Formula; Space group; System; Functional; Remark; Result
a-Al2O3 with a surface OH coverage of 7.2 per nm²; -; "reaction [C2H5O]* + HfCl4 → Cl* + [C2H5O]HfCl3 at a full inhibitor layer of ethanol (bound by EtOH + OH* → C2H5O* + H2O; 5.4 per nm²), less one molecule per cell,, 10 Pa gas pressure, 1.11 nm² cell"; transition-state theory on rev-vdW-DF2//r2SCAN+rVV10; "not checked against measurements; from a constrained structure, not a true saddle; one patch of a glass that a learned potential made; the products lie above the transition state; the slab has a lower form; with estimated vibrations"; log10[k(250 °C)/s⁻¹] for the adsorbed precursor state reacting 2.7
hexagonal Ti; P63/mmc; 1/3[-12-10](10-10) slip, 2% biaxial compressive strain in the plane; r²SCAN; -; length of the slip vector, b 2.877 Å
Cl at the Σ3 (112)[1-10] symmetric tilt grain boundary in bcc Mo; -; most stable interstitial site, one solute atom per 0.73 nm²; r²SCAN; this method missed its lab check; segregation energy ΔE_seg from a bulk Mo substitutional site (negative if bound) 0.67 eV
amorphous In-Ga-Zn oxide (In:Ga:Zn = 1:3:6); -; "O atom (bonded to 2 In and 2 Zn; 2.84 Å from the defect) at an O vacancy holding one H (charge +1; as H on metal; the missing O was bonded to 1 In and 2 Zn; nearest metals Zn at 1.9 Å, In at 2.1 Å, Zn at 2.4 Å, Zn at 3.0 Å and Zn at 3.0 Å)"; LAK on r2SCAN geometries; "such values missed their lab check; a learned potential made the glass"; nuclear quadrupole coupling constant C_Q of ¹⁷O -2.87 MHz
gaseous InMe(tBu); -; name: (tert-butyl)(methyl)indium; binary-encounter-Bethe (BEB) theory on Hartree-Fock orbitals with an ωB97M-V threshold; not checked against measurements; "total electron impact ionisation cross-section at 8 eV 0.325 Å²; total electron impact ionisation cross-section at 10 eV 1.00 Å²; total electron impact ionisation cross-section at 12 eV 1.72 Å²; total electron impact ionisation cross-section at 15 eV 3.36 Å²; total electron impact ionisation cross-section at 20 eV 7.32 Å²; total electron impact ionisation cross-section at 30 eV 12.9 Å²"
a-SiO2 with a surface OH coverage of 4.1 per nm²; -; "reaction O-H* + Ru(EtCp)2 → O-Ru(EtCp)* + EtCpH (Ru(EtCp)2 = bis(ethylcyclopentadienyl)ruthenium) at a full inhibitor layer of CF3COOH (bound by CF3COOH + OH* → C2O2F3* + H2O; 3.4 per nm²), A = 1.45 nm² per cell"; r2SCAN+rVV10; "not checked against measurements; one patch of a glass that a learned potential made; the separated products may be too high; the slab has a lower form"; overall reaction energy, separated reactants to separated products 2.22 eV
clean C54-TiSi2(001); -; "tricarbonyl(trimethylenemethane)ruthenium adsorbed on a full inhibitor layer of aniline (bound by aniline → C6H6N* + H*; 4.5 per nm²), less one molecule per cell,, A = 1.57 nm² per cell"; transition-state theory on r2SCAN+rVV10; "not checked against measurements; the slab has a lower form; with estimated vibrations"; "Arrhenius activation energy for molecular desorption (250 °C) 0.52 eV; log10(A_des / s⁻¹) for molecular desorption at 250 °C 17.6; log10 of the molecular desorption rate constant in s⁻¹ at 150 °C 11.3; log10 of the molecular desorption rate constant in s⁻¹ at 250 °C 12.5"
transition state of the gas-phase reaction Si(CH3)2(N(CH3)2)2 + SiH(NH2)3 → SiH(CH3)2(N(CH3)2) + Si(NH2)3(N(CH3)2); -; "singlet path; second reactant: a molecular model of a hydride on nitride; surface modeled: silicon nitride"; ωB97X-D3(BJ); -; "magnitude of ν_imag 105 1/cm; sum of Hirshfeld charges on the atoms of the first reactant -0.03 e"
N on O's site in amorphous InGaZnO4; -; at an O site originally bonded to Ga at 1.85 Å, Zn at 2.05 Å, In at 2.16 Å, In at 2.55 Å; DD-PBE0; "a learned potential made the glass; not checked against measurements, and a related check on crystals missed; a single hole may be bound too weakly; one site in one model"; effective correlation energy U_eff 0.10 eV
W (110), bare; -; "tetraisopropoxohafnium adsorbed on a full inhibitor layer of acetylacetone (enol) (bound by Hacac → C5H7O2* + ½ H2; 2.7 per nm²), A = 1.48 nm² per cell"; optB88-vdW//r2SCAN+rVV10; not checked against measurements; molecular ΔE_ads (negative for binding) -1.15 eV
gas-phase dissociation SnF4(PH3)⁺ (in loosely held pieces) → SnF4 + PH3⁺; -; -; ωB97M-V//ωB97X-D3(BJ); not checked against measurements; dissociation energy (T = 0 K) 0.41 eV
the aqueous equilibrium [Au(NH3)2(H2O)2]³⁺ ⇌ [Au(NH3)2(OH)(H2O)]²⁺ + H⁺; -; -; ωB97M-V/SMD//B3LYP-D4 with no outer waters and a literature proton hydration energy; "this method missed its lab check; the method's mean absolute error on like measurements is 4.1 log units"; "pKa (25 °C) -12.7; Δ_rG° at 25 °C -72.6 kJ mol⁻¹"
CaZrO3 with the perovskite structure; -; (111) film, -2% epitaxial strain, P21/c structure; r2SCAN+rVV10; not checked against measurements; "fractional contribution of oxygen to the valence band edge 0.96; zirconium character of the conduction-band-edge states 0.85; oxygen character of the conduction-band-edge states 0.08; calcium character of the conduction-band-edge states 0.07"
amorphous In-Ga-Zn-O (In:Ga:Zn = 1:3:2); -; "In atom (bonded to 5 O; 2.27 Å from the defect) at an O vacancy (charge +2; the missing O was bonded to 1 In and 2 Ga; nearest metals Ga at 2.3 Å, In at 2.3 Å, Ga at 2.8 Å, Ga at 3.2 Å and Ga at 3.2 Å)"; r²SCAN; "not checked against measurements; a learned potential made the glass; without the cell's charged background, about 0.2 eV higher per unit of positive charge; with the core hole its sign may differ"; "initial-state ΔBE(In 1s) vs. the In mean in the defect-free film 0.97 eV; change in the atom's initial-state In 1s binding energy on introducing the defect 0.54 eV"
benzene adsorbed on Ir(111), with a quarter layer of O in fcc hollows (2×2); -; non-dissociative adsorption, θ = 0.98 nm⁻²; r2SCAN+rVV10; a bond of the surface opens; "Bader charge on the adsorbate (net, positive for electron loss) 0.55 e; adsorbate-induced work function change -1.04 eV"
Σ7 (41-50) twin boundary in WC-type WC; -; -; r2SCAN + Landauer transport; this method missed its lab check on pure metals' clean boundaries; "resistance-area product 7.63 fΩ m²; R̄ 67.2 %; area-normalized Landauer conductance 0.08814 ×10¹⁵ S/m²"
reaction (EtCp)* → cyclo[C(CHCH3)CHCHCHCH]* + H* on Al-terminated RuAl(100); -; -; harmonic transition-state theory on rev-vdW-DF2; this method missed its lab check on barriers; "log10 of the forward rate constant in s⁻¹ at 200 °C 3.4; log10 of the forward rate constant in s⁻¹ at 300 °C 4.9; log10 of the forward rate constant in s⁻¹ at 400 °C 6.0; log10 of the reverse rate constant in s⁻¹ at 300 °C, per site at unit coverages 1.9"
dimerized Si(100) (2×1) with one Si-H bond on every dimer atom vs. a-SiO2 with [OH] = 4.1 nm⁻²; -; "initial uptake of HfCl4 after the inhibitor butylphosphonic acid (100 Pa; a layer with a one-molecule gap in each cell wherever it stays), 10 Pa precursor partial pressure"; transition-state theory on ωB97M-V//r2SCAN+rVV10 (no better than guessing on published processes); "r2SCAN+rVV10 missed its lab check on sticking probabilities; first steps on ideal surfaces, not a film's selectivity; one patch of a glass that a learned potential made; the limits are for a further step that takes 1 s or no time; the slab has a lower form; this approach missed its lab check on selectivity; uptake on SiO2 may be too high"; "lower limit of log₁₀[r_uptake(H-terminated Si)/r_uptake(SiO2)] at 150 °C -20.3; lower limit of log₁₀[r_uptake(H-terminated Si)/r_uptake(SiO2)] at 250 °C -17.3; lower limit of log₁₀[r_uptake(H-terminated Si)/r_uptake(SiO2)] at 350 °C -15.2; log10 uptake rate ratio (H-terminated Si/SiO2, 150 °C, upper bound) -13.4; log10 uptake rate ratio (H-terminated Si/SiO2, 250 °C, upper bound) -11.7; log10 uptake rate ratio (H-terminated Si/SiO2, 350 °C, upper bound) -10.5"
In2O3(111) (bixbyite, Ia-3, fluorinated surface, 3.4 F/nm²); -; reaction In(acac)2* + F* + Hacac(g) → In(acac)3* + HF(g) at a top In atom (originally bonded to 3 O and 3 F), surface area of 1.78 nm² per cell; ωB97M-V//r2SCAN+rVV10; "not checked against measurements; a state may be metastable"; reaction energy ΔE for taking up the ligand 0.43 eV
Si (Fd-3m) with Sb on 0.781% of the Si sites (3.9×10²⁰ cm⁻³); -; periodic array of neutral dopants, at the undoped r2SCAN lattice; r²SCAN; not checked against measurements; computed bandgap variation arising from impurity-induced lattice strain alone 0.006 eV
Ru (0001), bare; -; "reaction [C2H4S2]H* + Ru(EtCp)2 → [C2H4S2]Ru(EtCp)* + EtCpH (Ru(EtCp)2 = bis(ethylcyclopentadienyl)ruthenium) at a full inhibitor layer of 1,2-ethanedithiol (bound by ethanedithiol → C2H5S2* + ½ H2; 3.2 per nm²), A = 1.57 nm² per cell"; optB88-vdW//r2SCAN+rVV10; "not checked against measurements; other bonds change too"; overall reaction energy, separated reactants to separated products -1.73 eV
a-SiO2 (1 OH per 6 Si, Si36O75H6 supercell); -; reaction Si-OH + HF → Si-F + H2O of one molecule with one Si-OH bond, at one 1.61 Å bond picked as typical, with the attacked Si bonded to 4 O, and the leaving O to 1 H and 1 Si at an angle of 119° to the bond, before the molecule comes; r2SCAN+rVV10; the glass is a bond-switching model; "atoms-in-molecules (AIM) charge on the Si undergoing attack 3.26 e; Bader charge of the leaving oxygen -1.46 e"
hydrogenated a-SiC containing 42 atom % H (Si40C44H60 supercell); -; reaction Si-C + H2 → Si-H + H-C of one molecule with one Si-C bond, at one 1.94 Å bond picked for a low transition state, with the attacked Si bonded to 3 C and 1 Si, and the leaving C to 1 H and 3 Si at angles of 105°, 111° and 112° to the bond; r2SCAN+rVV10; "not checked against measurements; the glass is a bond-switching model"; encounter complex energy relative to the infinitely separated molecule and glass 0.74 eV
amorphous In-Ga oxide (In:Ga = 1:5); -; O atom (neighbours Ga at 1.84 Å (which has 4 O), Ga at 1.90 Å (5 O), Ga at 2.00 Å (5 O)), defect-free, quenched sample 2; r²SCAN; "not checked against measurements; a learned potential made the glass"; initial-state ΔBE(O 1s) vs. the O mean in the defect-free film -0.01 eV
gaseous Fe(dmbd)(CO)2; -; name: dicarbonyl(2,3-dimethylbutadiene)iron; ωB97M-V//ωB97X-D3(BJ); a ground state's spin is unsure; E(cation//cation) − E(cation//neutral) -0.85 eV
decomposition SiCl3I* → SiCl3* + I* over Si-terminated IrSi(011), indexed with b < a < c; -; -; RPBE//rev-vdW-DF2; the reactant is unbound in this method, so this means little; barrier height from the adsorbed reactant to the transition state 0.44 eV
CrB-type YSi; Cmcm; r2SCAN cell and atomic positions, with b > a > c; LAK; -; "G/A (ballistic) across (001) 0.689 ×10¹⁵ S/m²; G/A (ballistic) across (100) 0.189 ×10¹⁵ S/m²; G/A (ballistic) across (010) 0.280 ×10¹⁵ S/m²; G/A (ballistic) across (110) 0.208 ×10¹⁵ S/m²; G/A (ballistic) across (101) 0.530 ×10¹⁵ S/m²; G/A (ballistic) across (011) 0.652 ×10¹⁵ S/m²"
HfCl4 on suspended monolayer hexagonal BN; -; non-dissociative adsorption, θ = 0.74 nm⁻²; rev-vdW-DF2//r2SCAN+rVV10; not checked against measurements; E_slab+ads − E_slab − E_ads,free -0.38 eV
surface reaction CH2N* → CH2* + N* on the Al-terminated γ-TiAl(110) surface; -; -; optB88-vdW//rev-vdW-DF2; the same calculation in rev-vdW-DF2 missed its lab check; barrier height from the adsorbed reactant to the transition state 1.22 eV
gaseous BMe2(NEtMe); -; -; PBE0-D3(BJ); -; "molecular dipole 1.27 D; ε_HOMO -6.87 eV; computed HOMO/LUMO gap, ΔE_H-L 6.67 eV; zero-point vibrational energy (ZPVE) 498.1 kJ mol⁻¹; standard entropy S° at 298 K 405 J/(mol K); harmonic wavenumber of the strongest infrared band 1544 1/cm"
gas-phase reaction TiCl4 → TiCl3 + Cl; -; -; CCSD(T)//PBE0-D3(BJ); -; ΔH_rxn at 298 K 374.2 kJ mol⁻¹
a bilayer of MoSSe (Se-Mo-S from the bottom) on WSe2 in AbA BcB stacking; -; sites lettered from the bottom, anions in capitals, strained to a common lattice; rev-vdW-DF2; not checked against measurements; "electrostatic potential difference (vacuum above minus vacuum below) -822.8 mV; in-plane rigid-layer mode frequency 17.1 1/cm; rigid-layer LBM frequency 29.0 1/cm"